harmonic transition-state theory on r2SCAN+rVV10//rev-vdW-DF2 run on N(CH₃)₂ dissociation into CH₃N and CH₃ on the Al-terminated (110) surface of γ-TiAl (remark: the same calculation in rev-vdW-DF2 missed its lab check on barriers; the slab's lower magnetic state isn't used) finished: 200 °C forward rate constant, log10(k/s⁻¹) = -6.5, 300 °C forward rate constant, log10(k/s⁻¹) = -3.0, 400 °C forward rate constant, log10(k/s⁻¹) = -0.5, log10 k_b (s⁻¹ per site, unit coverages) at 300 °C = -10.4
harmonic transition-state theory on optB88-vdW//rev-vdW-DF2 run on elementary step cyclo[C(CH₂CH₃)(SiH)CHCHCHCH]_ads → cyclo[C(CH₂CH₃)(Si)CHCHCHCH]_ads + H_ads at the Si-terminated NiSi₂(111) surface (remark: the same calculation in rev-vdW-DF2 missed its lab check on barriers) finished: 200 °C forward rate constant, log10(k/s⁻¹) = 3.9, 300 °C forward rate constant, log10(k/s⁻¹) = 5.7, 400 °C forward rate constant, log10(k/s⁻¹) = 7.0, log10 k_b (s⁻¹ per site, unit coverages) at 300 °C = 6.7
harmonic transition-state theory on rev-vdW-DF2 run on Rh–C₂H₄ bond cleavage in adsorbed Rh(C₂H₄), giving Rh* + C₂H₄*, on Rh(111) (remark: this method missed its lab check on barriers) finished: 200 °C forward rate constant, log10(k/s⁻¹) = 6.8, 300 °C forward rate constant, log10(k/s⁻¹) = 7.7, 400 °C forward rate constant, log10(k/s⁻¹) = 8.3, log10 k_b (s⁻¹ per site, unit coverages) at 300 °C = 10.9
harmonic transition-state theory on optB88-vdW//rev-vdW-DF2 run on Mo(110) surface reaction *Mo(acac)3 → *Mo(acac)2 + *acac, acac: acetylacetonate (remark: the same calculation in rev-vdW-DF2 missed its lab check on barriers; the barrier may be too low, as DFT didn't follow the whole path; an earlier saddle may be higher) finished: 200 °C forward rate constant, log10(k/s⁻¹) = 3.1, 300 °C forward rate constant, log10(k/s⁻¹) = 4.8, 400 °C forward rate constant, log10(k/s⁻¹) = 6.1, log10 k_b (s⁻¹ per site, unit coverages) at 300 °C = -4.1, log10 of the reaction probability per gas-surface collision at 300 °C = 0.0
harmonic transition-state theory on optB88-vdW//rev-vdW-DF2 run on dissociation step *Rh(CH₃)(PF₃)₂ → *Rh(PF₃)₂ + *CH₃ on the (110) facet of RhAl terminated by both Al and Rh (remark: the same calculation in rev-vdW-DF2 missed its lab check on barriers) finished: 200 °C forward rate constant, log10(k/s⁻¹) = 11.5, 300 °C forward rate constant, log10(k/s⁻¹) = 11.7, 400 °C forward rate constant, log10(k/s⁻¹) = 11.8, log10 k_b (s⁻¹ per site, unit coverages) at 300 °C = 6.7
harmonic transition-state theory on r2SCAN+rVV10//rev-vdW-DF2 run on reaction AlH2(iPr-amd)* → AlH2* + iPr-amd* on Cu(111), iPr-amd: N,N'-diisopropylacetamidinate (remark: the same calculation in rev-vdW-DF2 missed its lab check on barriers; only an estimate, as no saddle converged) finished: 200 °C forward rate constant, log10(k/s⁻¹) = -8.0, 300 °C forward rate constant, log10(k/s⁻¹) = -4.8, 400 °C forward rate constant, log10(k/s⁻¹) = -2.4, log10 k_b (s⁻¹ per site, unit coverages) at 300 °C = 6.6, log10 of the reaction probability per gas-surface collision at 300 °C = -3.2
harmonic transition-state theory on rev-vdW-DF2 run on the reaction cyclo[C(C(C)(CH2))CH(O)CC(C)CHCH]* → CH2C(C)CCHCHC(C)CCHO* on Ru(0001) (remark: this method missed its lab check on barriers) finished: 200 °C forward rate constant, log10(k/s⁻¹) = 9.3, 300 °C forward rate constant, log10(k/s⁻¹) = 10.1, 400 °C forward rate constant, log10(k/s⁻¹) = 10.6, decadic logarithm of the backward rate coefficient in s⁻¹ at 300 °C = 3.9
harmonic transition-state theory on r2SCAN+rVV10//rev-vdW-DF2 run on surface step NH₃* + I* ⟶ NH₂* + HI* on RuSi(110) with the CsCl structure and mixed Ru/Si termination (remark: the same calculation in rev-vdW-DF2 missed its lab check on barriers) finished: lg(k_f/s⁻¹) at 200 °C, site-normalised, unit coverages = -7.3, lg(k_f/s⁻¹) at 300 °C, site-normalised, unit coverages = -4.0, lg(k_f/s⁻¹) at 400 °C, site-normalised, unit coverages = -1.6, log10 k_b (s⁻¹ per site, unit coverages) at 300 °C = 11.3
harmonic transition-state theory on r2SCAN+rVV10//rev-vdW-DF2 run on reaction Al(acac)* → Al* + acac* on Al-terminated θ-CuAl2(001) precovered with 10.9 O per nm², 1.46 nm² cell, acac: acetylacetonate (remark: the same calculation in rev-vdW-DF2 missed its lab check on clean surfaces' barriers; the surface itself rearranges; the layer rearranges into a lower form than its reference; the layer has a lower arrangement that the search missed; the saddle has no imaginary mode on a rigid slab; counts from the reactant's rearranged layer; the top may be too high, as its layer is in a higher form than the reactant's; may include a further rebuilding of the surface; the barrier may be too low, as DFT didn't follow the whole path) finished: 200 °C forward rate constant, log10(k/s⁻¹) = -7.7, 300 °C forward rate constant, log10(k/s⁻¹) = -4.2, 400 °C forward rate constant, log10(k/s⁻¹) = -1.7
harmonic transition-state theory on RPBE//rev-vdW-DF2 run on MoO₂Cl₂* → MoO₂Cl* + Cl* on the Si-terminated (101̄1) surface of hexagonal MoSi₂ finished: 200 °C forward rate constant, log10(k/s⁻¹) = 9.5, 300 °C forward rate constant, log10(k/s⁻¹) = 10.0, 400 °C forward rate constant, log10(k/s⁻¹) = 10.3, log10 k_b (s⁻¹ per site, unit coverages) at 300 °C = 6.1, log10 of the reaction probability per gas-surface collision at 300 °C = 0.0
harmonic transition-state theory on rev-vdW-DF2 run on dissociation step *SiF₂N(CH₃)₂ → *N(CH₃)₂ + *SiF₂ on the (111) facet of NiSi terminated by both Ni and Si (remark: this method missed its lab check on barriers) finished: 200 °C forward rate constant, log10(k/s⁻¹) = 4.6, 300 °C forward rate constant, log10(k/s⁻¹) = 6.1, 400 °C forward rate constant, log10(k/s⁻¹) = 7.2, log10 k_b (s⁻¹ per site, unit coverages) at 300 °C = 6.1
harmonic transition-state theory on r2SCAN+rVV10//rev-vdW-DF2 run on reaction Ti(CH3CH(CH3)O)3N* → Ti(CH3CH(CH3)O)3* + N* on N/Ti-terminated TiN(100) (remark: the same calculation in rev-vdW-DF2 missed its lab check on barriers; the saddle has no imaginary mode on a rigid slab) finished: 200 °C forward rate constant, log10(k/s⁻¹) = -16.4, 300 °C forward rate constant, log10(k/s⁻¹) = -11.2, 400 °C forward rate constant, log10(k/s⁻¹) = -7.5
harmonic transition-state theory on rev-vdW-DF2 run on NH₂ dissociation to NH + H on Ir(111) with 7.8 preadsorbed NH per nm², 1.03 nm² cell (remark: this method missed its lab check on clean surfaces' barriers; the barrier may be far too high, as the path may not begin at the reactant's lowest pose; the layer rearranges into a higher form than its reference, and a lower one may exist; the barrier may be too low, as DFT didn't follow the whole path) finished: 200 °C forward rate constant, log10(k/s⁻¹) = -3.9, 300 °C forward rate constant, log10(k/s⁻¹) = -1.0, 400 °C forward rate constant, log10(k/s⁻¹) = 1.0, log10 k_b (s⁻¹ per site, unit coverages) at 300 °C = 2.4
harmonic transition-state theory on rev-vdW-DF2 run on C₂H₄* → CH₂CH* + H* on the Al-terminated Al₃Ti(110) surface (remark: this method missed its lab check on barriers) finished: 200 °C forward rate constant, log10(k/s⁻¹) = 5.3, 300 °C forward rate constant, log10(k/s⁻¹) = 6.7, 400 °C forward rate constant, log10(k/s⁻¹) = 7.7, log10 k_b (s⁻¹ per site, unit coverages) at 300 °C = 6.6, log10 of the reaction probability per gas-surface collision at 300 °C = -6.2
harmonic transition-state theory on r2SCAN+rVV10//rev-vdW-DF2 run on the reaction SiI3N(C(CH3)(NCH(CH3)2))(CH(CH3)2)* → SiI2N(C(CH3)(NCH(CH3)2))(CH(CH3)2)* + I* on Si-terminated CoSi2(111) (remark: the same calculation in rev-vdW-DF2 missed its lab check on barriers; a lower, chelated state may have been missed) finished: 200 °C forward rate constant, log10(k/s⁻¹) = 9.9, 300 °C forward rate constant, log10(k/s⁻¹) = 10.5, 400 °C forward rate constant, log10(k/s⁻¹) = 10.9
harmonic transition-state theory on r2SCAN+rVV10//rev-vdW-DF2 run on reaction Mo((CH3)3CN)2(N(CH3)2)2* → Mo((CH3)3CN)2(CH3NCH2)(N(CH3)2)* + H* on Si-terminated Mo3Si(110) (remark: the same calculation in rev-vdW-DF2 missed its lab check on barriers) finished: 200 °C forward rate constant, log10(k/s⁻¹) = 5.0, 300 °C forward rate constant, log10(k/s⁻¹) = 6.4, 400 °C forward rate constant, log10(k/s⁻¹) = 7.4, log10 k_b (s⁻¹ per site, unit coverages) at 300 °C = 8.7, log10 of the reaction probability per gas-surface collision at 300 °C = 0.0
harmonic transition-state theory on rev-vdW-DF2 run on adsorbed SiH₄ + adsorbed F → adsorbed SiH₃ + adsorbed HF on Si-terminated TaSi₂(101̄2) (remark: this method missed its lab check on barriers; the surface itself rearranges; the barrier may be far too high, as the path may not begin at the reactant's lowest pose) finished: lg(k_f/s⁻¹) at 200 °C, site-normalised, unit coverages = -2.9, lg(k_f/s⁻¹) at 300 °C, site-normalised, unit coverages = -0.1, lg(k_f/s⁻¹) at 400 °C, site-normalised, unit coverages = 1.9, log10 k_b (s⁻¹ per site, unit coverages) at 300 °C = 6.4
harmonic transition-state theory on r2SCAN+rVV10//rev-vdW-DF2 run on reaction CoCp2* + H* → Co(Cp)* + CpH* on Al/Co-terminated CoAl(110) (remark: the same calculation in rev-vdW-DF2 missed its lab check on barriers; the program warned about an electronic state; the energy of spin polarization is rev-vdW-DF2's; may be too high, as its change with spin is borrowed; the path may rise further; a lower path, on which other bonds change too, may exist; only an estimate, as no saddle converged; the slab's lower magnetic state isn't used) finished: lg(k_f/s⁻¹) at 200 °C, site-normalised, unit coverages = -5.8, lg(k_f/s⁻¹) at 300 °C, site-normalised, unit coverages = -2.5, lg(k_f/s⁻¹) at 400 °C, site-normalised, unit coverages = -0.2
harmonic transition-state theory on rev-vdW-DF2 run on reaction TaCpN* → TaN* + (Cp)* on N-terminated ε-TaN(10-11) (remark: this method missed its lab check on barriers) finished: 200 °C forward rate constant, log10(k/s⁻¹) = -13.6, 300 °C forward rate constant, log10(k/s⁻¹) = -9.2, 400 °C forward rate constant, log10(k/s⁻¹) = -6.1, log10 k_b (s⁻¹ per site, unit coverages) at 300 °C = -2.3
harmonic transition-state theory on optB88-vdW//rev-vdW-DF2 run on surface reaction CH₃CH₂OH(ads) + N(CH₃)₂(ads) → HN(CH₃)₂(ads) + CH₃CH₂O(ads) on W(110) (remark: the same calculation in rev-vdW-DF2 missed its lab check on barriers) finished: lg(k_f/s⁻¹) at 200 °C, site-normalised, unit coverages = 8.3, lg(k_f/s⁻¹) at 300 °C, site-normalised, unit coverages = 9.1, lg(k_f/s⁻¹) at 400 °C, site-normalised, unit coverages = 9.7, log10 k_b (s⁻¹ per site, unit coverages) at 300 °C = 3.0
harmonic transition-state theory on rev-vdW-DF2 run on reaction Al(C2H5)2(EtCp)* → Al(C2H5)2* + (EtCp)* on Al/Ni-terminated NiAl(110) (remark: this method missed its lab check on barriers; a bond is so stretched that an adsorbate may be little more than its pieces; only an estimate, as no saddle converged) finished: 200 °C forward rate constant, log10(k/s⁻¹) = 9.2, 300 °C forward rate constant, log10(k/s⁻¹) = 9.9, 400 °C forward rate constant, log10(k/s⁻¹) = 10.4
harmonic transition-state theory on rev-vdW-DF2 run on surface reaction Al(CH₃CH(CH₂)CH₃)3F(ads) → Al(CH₃CH(CH₂)CH₃)2F(ads) + CH₃CH(CH₂)CH₃(ads) on aluminum-terminated RuAl(100) (remark: this method missed its lab check on barriers; only an estimate, as no saddle converged) finished: 200 °C forward rate constant, log10(k/s⁻¹) = 2.7, 300 °C forward rate constant, log10(k/s⁻¹) = 4.5, 400 °C forward rate constant, log10(k/s⁻¹) = 5.8, log10 k_b (s⁻¹ per site, unit coverages) at 300 °C = 2.0
harmonic transition-state theory on optB88-vdW//rev-vdW-DF2 run on reaction SiBr3* → SiBr2* + Br* on Si-terminated ZrSi2(021) (axes c < a < b) (remark: the same calculation in rev-vdW-DF2 missed its lab check on barriers; no saddle was found on the path) finished: 200 °C forward rate constant, log10(k/s⁻¹) = 10.1, 300 °C forward rate constant, log10(k/s⁻¹) = 10.8, 400 °C forward rate constant, log10(k/s⁻¹) = 11.2, log10 k_b (s⁻¹ per site, unit coverages) at 300 °C = 4.3
harmonic transition-state theory on RPBE//rev-vdW-DF2 run on decomposition of adsorbed cyclo[C(CH₂CH₃)(SiCl₂)CHCHCHCH] to adsorbed cyclo[C(CH₂CH₃)(SiCl)CHCHCHCH] and adsorbed Cl on Si-terminated IrSi(011) (cell axes b < a < c) finished: 200 °C forward rate constant, log10(k/s⁻¹) = 9.7, 300 °C forward rate constant, log10(k/s⁻¹) = 10.2, 400 °C forward rate constant, log10(k/s⁻¹) = 10.6, log10 k_b (s⁻¹ per site, unit coverages) at 300 °C = 7.7